DFT results

* tetragonal PtB (No. 139), (100)-oriented surface, thickness t = 9.5 Å: HISS+SOC average DOS within approximately ±0.2 eV of the Fermi level 0.217 states/eV per atom
* MgSeO4 (I-4), V substituting for Se, 1 in 8: r2SCAN+rVV10 theoretical largest energy gap near the Fermi level 4.255 eV, theoretical gap between the highest occupied and lowest unoccupied levels 0.000 eV
* trigonal LaSc3Al8 (No. 156), neutral Al monovacancy (next to 6 Al, 2 La and 4 Sc), pure-element reservoirs, 36-atom supercell: LDA (remark: doubtful: it includes the strain energy of another functional's geometry) defect formation energy 1.99 eV
* hexagonal Ti4SiC2Sb (No. 187), (11-20)-oriented surface, thickness t = 7.8 Å: PBEsol average DOS within approximately ±0.2 eV of the Fermi level 0.518 states/eV per atom